formula, symmetry, system, functional, K_0 [GPa]
LuRh3In2, "P-3m1, #164", -, DFT (r2SCAN), 159
NaBi(BO3)2, "R-3, #148", -, DFT (r2SCAN), 67
NaLi2Sb, Fm-3m, -, DFT (r2SCAN), 31
Tl3SbTeSe2, "Cm, #8", -, r²SCAN+rVV10, 22
LiBF4, "I-42m, #121", -, r²SCAN+rVV10, 34
Zr3GeO8, "I-42m, #121", -, DFT (r2SCAN), 218
Nb2CBi, "P-3m1, #164", -, DFT (r2SCAN), 68
Ni6Si2B, "P-62m, #189", -, DFT-PBE, 213
MoNiSi, P-62m, -, DFT (r2SCAN), 246
Ti2NiAs, "R3m, #160", -, DFT-PBE, 123
NaTlBaO3, "C2/c, #15", -, r²SCAN+rVV10, 81
CrMoN2, "R3m, #160", -, DFT (r2SCAN), 286
Zr2P2TeS, "P4mm, #99", treated as non-magnetic, DFT (r2SCAN), 41
Ba2Eu(BO3)2, "C2/m, #12", -, DFT (r2SCAN), 82
Li2PdF6, P-31m, -, r²SCAN+rVV10, 28
Re2NiAl2, "I4/mmm, #139", -, DFT (r2SCAN), 234
Cr2BeB2, "Immm, #71", -, DFT (r2SCAN), 235
TlAs, "P21/c, #14", -, r²SCAN+rVV10, 27
KNaTe, "Pnma, #62", -, DFT-PBE, 17
Y2NiIr, "Amm2, #38", -, DFT (r2SCAN), 97
Mg2PdO4, "Imma, #74", -, DFT-PBE, 136
Sc6Sn2B3, "I4/mmm, #139", -, DFT (r2SCAN), 84
Li2AgSn, "Fm-3m, #225", -, DFT (r2SCAN), 46
Cs2FeCrF8, "P-62m, #189", -, r²SCAN+rVV10, 38
KZnP, "P63/mmc, #194", -, r²SCAN+rVV10, 44
LaZnSbO, "P4/nmm, #129", -, DFT (r2SCAN), 66
LiBO2, I-42d, -, r²SCAN+rVV10, 175
Al(OH)F2, "I41/amd, #141", -, DFT (r2SCAN), 81
Na2Bi2Fe3F17, P-1, -, r²SCAN+rVV10, 38
GdTa4C5, "I4/m, #87", -, DFT (r2SCAN), 282
LuBi2O4I, P4/mmm, -, DFT-PBE, 66
Tl2HfS3, "C2/m, #12", -, DFT (r2SCAN), 36